r2SCAN+rVV10 run on MoTiN (space group I4_1md), (110) slab, 7.4 Å film finished: density of states within about 0.2 eV of the Fermi level = 0.783 states/eV per atom
r2SCAN+SOC run on In3Au2PtY3 (space group P-62m), (10-10) slab, 6.6 Å film (remark: doubtful) finished: density of states within about 0.2 eV of the Fermi level = 0.966 states/eV per atom
DFT-PBEsol run on CuNi3Co3 (space group P6_3/m), (10-10) slab, 11.3 Å film finished: density of states within about 0.2 eV of the Fermi level = 1.179 states/eV per atom, spin polarisation near the Fermi level = -69.84 %, largest spin moment on one atom = 1.900 μB
r2SCAN+rVV10 run on MoTaS2Te2 (space group Pm), atomically thin sheet, 1 layer finished: density of states within about 0.2 eV of the Fermi level = 0.571 states/eV per atom
SOGGA run on SrCu2Si2 (space group I4/mmm), (100) surface, 4.1 Å film finished: density of states within about 0.2 eV of the Fermi level = 0.645 states/eV per atom
DFT-r2SCAN run on FeSc3C4 (space group Immm), (010) slab, 10.8 Å film (remark: doubtful) finished: density of states within about 0.2 eV of the Fermi level = 0.462 states/eV per atom, spin polarisation near the Fermi level = -7.53 %
HISS run on Ni3Pd4TiGe4 (space group P-42m), (001) slab, 12.8 Å film finished: density of states within about 0.2 eV of the Fermi level = 0.303 states/eV per atom, spin polarisation near the Fermi level = -20.74 %, largest spin moment on one atom = 0.991 μB
DFT-PBEsol run on Sr2Ca6Ir (space group Fm-3m) (remark: doubtful) finished: density of states within about 0.2 eV of the Fermi level = 0.711 states/eV per atom
r2SCAN+SOC run on Mo3Ti4 (space group C2/m), (100) slab, 9.5 Å film finished: density of states within about 0.2 eV of the Fermi level = 1.199 states/eV per atom
DFT-r2SCAN run on NiCuMg2Ge2, (010)-oriented film, about 12 Å thick ({001} on the underlying tetragonal axes), with In for the outermost Mg (remark: doubtful) finished: density of states within about 0.2 eV of the Fermi level = 0.538 states/eV per atom
DFT-HSE06 run on Mn2Ti7 (space group C2/m) finished: density of states within about 0.2 eV of the Fermi level = 0.638 states/eV per atom
DFT-r2SCAN run on Pd5Pt4Ge4 (space group I4/m), (101) slab, 11.1 Å film finished: density of states within about 0.2 eV of the Fermi level = 0.386 states/eV per atom
DFT-PBEsol run on VBaS3 (space group Cmc2_1), (110) slab, 17.2 Å film finished: density of states within about 0.2 eV of the Fermi level = 0.609 states/eV per atom, spin polarisation near the Fermi level = 75.86 %, largest spin moment on one atom = 0.626 μB
DFT-r2SCAN run on ZnRhY (space group P-62m), (10-10) slab, 12.2 Å film (remark: doubtful) finished: density of states within about 0.2 eV of the Fermi level = 0.377 states/eV per atom
DFT-PBEsol run on WMo3Ru4 (space group P-6m2), (11-20) surface, 5.5 Å film finished: density of states within about 0.2 eV of the Fermi level = 1.137 states/eV per atom
DFT-r2SCAN run on NiCuLaGe2 (space group P4/nmm), (100) slab, 4.2 Å film finished: density of states within about 0.2 eV of the Fermi level = 0.454 states/eV per atom